Task: estimate the r2SCAN, with a core hole result for triclinic Au2WO4 (space group P-1) (element: W).
Answer: mean W 4f7/2 core-level binding energy from core-hole calculations 34.05 eV and span of 4f7/2 XPS binding energies over all tungsten sites 0.18 eV